First-principles data

When ScMgAg2 (Fm-3m) is calculated with r²SCAN, the average Sc Bader charge is 1.55 e, the average Mg Bader charge is 1.53 e and the average Ag Bader charge is -1.54 e.
When Co2TiIn (Fm-3m) is calculated with r²SCAN, the average Co Bader charge is -0.67 e, the average Ti Bader charge is 1.33 e and the average In Bader charge is 0.01 e.
We ran r²SCAN on Au6AlGe (I4/mmm) and found that its average Au Bader charge is -0.39 e, its average Al Bader charge is 1.79 e and its average Ge Bader charge is 0.53 e.
When SrMo(BO3)2 (R-3, no. 148) is calculated with r²SCAN+U, the average Sr Bader charge is 1.69 e, the average Mo Bader charge is 2.47 e, the average B Bader charge is 2.42 e and the average O Bader charge is -1.50 e.
When LiPb2InBr6 (R3, no. 146) is calculated with r²SCAN+rVV10, the average Li Bader charge is 0.92 e, the average Pb Bader charge is 1.21 e, the average In Bader charge is 0.73 e and the average Br Bader charge is -0.68 e.
When Sr5Pt2In (I4/mcm, no. 140) is calculated with r²SCAN, the average Sr Bader charge is 1.24 e, the average Pt Bader charge is -1.85 e and the average In Bader charge is -2.48 e.
When Li6CaI8 (Fm-3m, no. 225) is calculated with r²SCAN+rVV10, the average Li Bader charge is 0.91 e, the average Ca Bader charge is 1.50 e and the average I Bader charge is -0.87 e.
When NaZnHP2O7 (P-1, no. 2) is calculated with r²SCAN, the average Na Bader charge is 0.91 e, the average Zn Bader charge is 1.47 e, the average H Bader charge is 0.66 e, the average P Bader charge is 3.88 e and the average O Bader charge is -1.54 e.
We ran r²SCAN on rubidium niobate (RbNbO3) (P-1, no. 2) and found that its average Rb Bader charge is 0.88 e, its average Nb Bader charge is 2.79 e and its average O Bader charge is -1.22 e.
When CsLiYBr5 (C2/c, no. 15) is calculated with r²SCAN+rVV10, the average Cs Bader charge is 0.86 e, the average Li Bader charge is 0.90 e, the average Y Bader charge is 2.10 e and the average Br Bader charge is -0.77 e.
We ran r²SCAN on MgRhGa (I4mm, no. 107) and found that its average Mg Bader charge is 1.59 e, its average Rh Bader charge is -1.43 e and its average Ga Bader charge is -0.16 e.
We ran r²SCAN on YTi2Pt2 (I4/mmm, no. 139) and found that its average Y Bader charge is 1.74 e, its average Ti Bader charge is 1.40 e and its average Pt Bader charge is -2.27 e.
When Ca3Co3(AsO4)4 (P21/c, no. 14) is calculated with r²SCAN+U, the average Ca Bader charge is 1.67 e, the average Co Bader charge is 1.43 e, the average As Bader charge is 2.81 e and the average O Bader charge is -1.28 e.
We ran r²SCAN+rVV10 on AuAlTe2 (Ibam, no. 72) and found that its average Au Bader charge is -0.19 e, its average Al Bader charge is 1.97 e and its average Te Bader charge is -0.89 e.
When Sc6AgC4 (Cmcm, no. 63) is calculated with r²SCAN, the average Sc Bader charge is 1.66 e, the average Ag Bader charge is -1.34 e and the average C Bader charge is -2.16 e.
We ran r²SCAN+rVV10 on Cs3ReCl8 (P63mc, no. 186) and found that its average Cs Bader charge is 0.87 e, its average Re Bader charge is 1.97 e and its average Cl Bader charge is -0.57 e.
When La2Ge (Pnma, no. 62) is calculated with r²SCAN, the average La Bader charge is 0.95 e and the average Ge Bader charge is -1.90 e.
When Ca2MnPt4Si3 (P-4m2, no. 115) is calculated with r²SCAN, the average Ca Bader charge is 1.44 e, the average Mn Bader charge is 0.83 e, the average Pt Bader charge is -1.57 e and the average Si Bader charge is 0.85 e.
When CaFeB4 (Pbam) is calculated with r²SCAN, the average Ca Bader charge is 1.35 e, the average Fe Bader charge is 0.52 e and the average B Bader charge is -0.47 e.
We ran r²SCAN on BaCuGe (P-6m2) and found that its average Ba Bader charge is 1.24 e, its average Cu Bader charge is -0.37 e and its average Ge Bader charge is -0.87 e.
When Mg2AuGa3 (Pmm2, no. 25) is calculated with r²SCAN, the average Mg Bader charge is 1.61 e, the average Au Bader charge is -1.60 e and the average Ga Bader charge is -0.54 e.
When Sc2MgZrC (P4/mmm, no. 123) is calculated with r²SCAN, the average Sc Bader charge is 1.36 e, the average Mg Bader charge is 0.11 e, the average Zr Bader charge is -0.32 e and the average C Bader charge is -2.50 e.
We ran r²SCAN+U on Ba8FeNb6O24 (C2/m, no. 12) and found that its average Ba Bader charge is 1.60 e, its average Fe Bader charge is 1.52 e, its average Nb Bader charge is 2.79 e and its average O Bader charge is -1.30 e.
We ran r²SCAN on Zr6RhS2 (Pnnm, no. 58) and found that its average Zr Bader charge is 0.93 e, its average Rh Bader charge is -2.34 e and its average S Bader charge is -1.63 e.